Calculated properties

When TaPbO3 (Pm-3m, cubic) is calculated with PET-MAD-S 1.6 (machine-learned potential), the bulk modulus B0 is 196 GPa.